[DFT-PBEsol] dilithium sulfate (I-42m): largest squared coupling factor of the thickness-shear mode = 3.8 %, max. clamped-film piezoelectric constant e31,f = 0.22 C m⁻², maximum energy harvesting figure of merit e31,f²/ε = 1.0 GPa
[DFT-PBEsol] CsScO2 (I-42d): largest squared coupling factor of the thickness-shear mode = 3.0 %, max. clamped-film piezoelectric constant e31,f = 0.55 C m⁻², maximum energy harvesting figure of merit e31,f²/ε = 2.5 GPa
[DFT-PBEsol] BaSmO(BO3) (P-6m2): largest squared coupling factor of the thickness-shear mode = 27.0 %, max. clamped-film piezoelectric constant e31,f = 3.39 C m⁻², maximum energy harvesting figure of merit e31,f²/ε = 31.8 GPa
[DFT (r2SCAN)] CsSbP2S6 (P2_1): largest squared coupling factor of the thickness-shear mode = 3.9 %, max. clamped-film piezoelectric constant e31,f = 0.29 C m⁻², maximum energy harvesting figure of merit e31,f²/ε = 1.1 GPa